Calculated properties

Ru in P63/mmc, O-P pair (interstitial O and P on Ru's site), 96-site supercell, 1.67 Å apart, sharing no host neighbours, O beside 3 Ru by RPBE on rescaled r2SCAN geometries (remark: not checked against measurements) -> binding energy Eb (positive values indicate an attractive interaction) 1.320 eV
monoclinic Hf₀.₅Zr₀.₅O₂ (P21/c) alloyed with Al and Mo at 12.5% and 6.25% of the metal sites, respectively, 0 GPa, Hf₁₃Zr₁₃Al₄Mo₂O₆₄ quasirandom supercell, single configuration by PBEsol (remark: not checked against measurements) -> ε∞ (mean) 5.20
one Si atom on free-standing monolayer h-BN, 21.8° tilt grain boundary (pentagons and heptagons, B–B bonds), relaxed defect has inequivalent sides, one taken as the top by HSE06-D3(BJ) on r2SCAN+rVV10 geometries (remark: r2SCAN+rVV10 missed the one such barrier measured; bonds of the sheet break open; the atom probably desorbs more easily than it passes; partly strain, at r2SCAN+rVV10's lattice constant) -> activation energy for crossing the sheet downward from its landing site 2.29 eV, Eb (from below, from the landing site) 2.34 eV
hydroxylated α-Al2O3(0001), with 15.3 bridging OH per nm², C atom (in a molecule with no bond to the surface; bonded to 3 H and C; one of 8 alike) of intact adsorbed Hf(NEt2)4, coverage 0.73 per nm² by r2SCAN ΔSCF on r2SCAN+rVV10 geometries (remark: not checked against measurements) -> core-level C 1s binding-energy shift (relative to C bonded to 3 H and C in gaseous Hf(NEt2)4) -0.78 eV, initial-state part of the C 1s shift (relative to C bonded to 3 H and C in gaseous Hf(NEt2)4) 0.03 eV, final-state (screening) part of the C 1s shift (relative to C bonded to 3 H and C in gaseous Hf(NEt2)4) -0.81 eV
slab model of the orthorhombic Pbcn ZrO₂ (010) surface (free-standing, 6 cation layers), indexing cell 5.0 Å × 5.6 Å × 5.2 Å, H₂O uptake of 2 per 26 Å² per side by one-shot HSE06 on r2SCAN+rVV10 orbitals and geometries (remark: the same calculation in r2SCAN+rVV10 missed its lab check; the Pbcn crystal isn't quite a minimum; it may have no barrier to the lower form; only metastable) -> surface energy per unit area (mean of both faces, relative to the crystal and free H2O at 0 K) 0.0 J/m²
adsorbate-free Pd(111), C atom (bonded to 3 H and C) of intact adsorbed EtOH, 0.95 nm⁻² coverage by r2SCAN ΔSCF on r2SCAN+rVV10 geometries -> C 1s binding energy (referenced to the Fermi level, calibrated to one measured line) 284.26 eV
bare MgO(100), reaction MgCl2* + N2H4(g) → MgCl2(N2H4)* at a top Mg atom (originally bonded to 5 O), 1.41 nm² cell by ωB97M-V//r2SCAN+rVV10 (remark: not checked against measurements; a state may be metastable) -> ligand uptake energy (negative = exothermic) -1.14 eV
copper (111) (clean starting surface, added sulfur coverage 1.5 nm⁻²), recoil ejection of CuS from the surface, outward normal recoil on the CuS moiety as a whole, bridging ligands shared with neighbours included, surface coordination 9 Cu-Cu/2 S-Cu, Cu 1.60 Å down from the highest atom, 0.66 nm² surface cell, 0 K, 9.019 eV, one trajectory by r2SCAN molecular dynamics -> Δz of CuS at 118.97 fs 3.51 Å, Δz of CuS at 146.37 fs 4.02 Å, Δz of CuS at 176.28 fs 4.52 Å
ZrSi2 in Cmcm, (101) surface, C49 structure, axes c < a < b, 13.0 Å slab, relaxed in the 1×1 cell, a cut that shares one atomic plane's atoms between the two sides, with Si outermost on one side and Zr and Si on the other, on the side cut with Zr and Si outermost, for the Si atom 1.04 Å below the outermost atom by r²SCAN (remark: may depend on the slab's thickness) -> atomic displacement along the outward surface normal from the bulk-truncated position -0.86 Å, in-plane displacement from the bulk position 1.50 Å, q_Bader -0.35 e, minimum Si-Si distance 2.386 Å
gas-phase dissociative ionization e⁻ + Ta(NtBu)(OH) → Ta(OH) + NtBu⁺ (rearranged) + 2 e⁻ by CCSD(T)//ωB97X-D3(BJ) (remark: not checked against measurements; spin-contaminated) -> 0 K thermochemical limit for the reaction 12.39 eV
interstitial C near the interface between nitrided SiO₂ and the polar faces of 4H-SiC, 0.6 Å into the amorphous SiO2 from interface 2, the C face, (000-1), of 4H-SiC against nitrided SiO2, bonded to 1 C + 3 Si at charge +2, bonded to 1 C + 2 Si at charge -4 by HSE06 (remark: one site in one model; the defect moves or rebonds away from this site) -> net spin magnetic moment in charge state -1 1 Bohr magnetons, C–O bond length, the shortest bond of the C atom, in charge state -1 1.359 Å, IAO-based partial atomic charge on C at total charge -1 -0.21 e, largest atomic Hirshfeld spin population, on C, charge state -1 0.50 Bohr magnetons
bilayer of H-MoSeTe (Te-Mo-Se from the bottom) on H-MoSeTe (Se-Mo-Te from the bottom) sliding from AbA BaB to AbA CbC stacking, atomic planes listed from the bottom, A/B/C for anions and a/b/c for cations by rev-vdW-DF2 (remark: not checked against measurements) -> lattice constant set equal to that of the freestanding monolayer 3.409 Å